* MgMnO6Te in P312: HSE06+BSE (remark: not the ground state) binding energy E_b of the lowest-energy direct exciton 1.683 eV, energy of the lowest optically active exciton 3.433 eV
* wurtzite-derived Mg2N3P, +0.75% uniaxial strain along [001]: HSE06+BSE binding energy E_b of the lowest-energy direct exciton 0.582 eV, reflectance at 589 nm 12.70 %, index of refraction at 589 nm 2.107
* Cl4CsH2Rb in I422: HSE06+BSE binding energy E_b of the lowest-energy direct exciton 1.028 eV, energy of the lowest optically active exciton 5.577 eV, n at 589 nm including e–h interaction 1.738
* C7H8S in P21, +2.4% biaxial strain in the (010) plane: HSE06+BSE binding energy E_b of the lowest-energy direct exciton 1.284 eV, n at 589 nm including e–h interaction 1.863
* As3LiO8 in C2/m, +1.5% biaxial strain in the (001) plane: G0W0+BSE binding energy E_b of the lowest-energy direct exciton 0.631 eV, energy of the lowest optically active exciton 3.737 eV, n at 589 nm including e–h interaction 1.833
* O3S in P21/c, +2% biaxial strain in the (001) plane: HSE06+BSE binding energy E_b of the lowest-energy direct exciton 2.292 eV, energy of the lowest optically active exciton 5.642 eV, E_onset (α = 10 μm⁻¹) 5.508 eV, reflectance at 589 nm 6.591 %, index of refraction at 589 nm 1.691
* Cl2HgO2Pb2 in C2/m, +2.4% biaxial strain in the (010) plane: HSE06+BSE binding energy E_b of the lowest-energy direct exciton 0.467 eV, energy of the lowest optically active exciton 3.414 eV, reflectance at 589 nm 17.88 %, index of refraction at 589 nm 2.465
* C5N4 in R3c, +1% biaxial strain in the (11-20) plane: HSE06+BSE binding energy E_b of the lowest-energy direct exciton 3.358 eV, energy of the lowest optically active exciton 5.454 eV, E_onset (α = 10 μm⁻¹) 5.326 eV, reflectance at 589 nm 6.096 %, index of refraction at 589 nm 1.656
* GeMg8O16Si3 in Pm: HSE06+BSE binding energy E_b of the lowest-energy direct exciton 0.946 eV, reflectance at 589 nm 7.422 %, index of refraction at 589 nm 1.749
* cubic double perovskite AlO6Sr2Ta, +1% biaxial strain in the (110) plane: HSE06+BSE binding energy E_b of the lowest-energy direct exciton 0.694 eV, reflectance at 589 nm 13.87 %, index of refraction at 589 nm 2.187
* SrZnF4 in I41/a, +1.5% biaxial strain in the (100) plane: HSE06+BSE binding energy E_b of the lowest-energy direct exciton 1.670 eV, energy of the lowest optically active exciton 5.886 eV, E_onset (α = 10 μm⁻¹) 5.748 eV, reflectance at 589 nm 4.200 %, index of refraction at 589 nm 1.516; vs experimental value: unstrained SrZnF4 (I41/a): refractive index = 1.455 (at 589 nm)
* C6H8N2O2 in P21/c: HSE06+BSE binding energy E_b of the lowest-energy direct exciton 1.604 eV, energy of the lowest optically active exciton 2.428 eV